Calculated properties

## rhombohedral AlAsGa3N3 in No. 160
PBEsol results
remark: without LO-TO splitting
ω_max(Γ): 563 cm^-1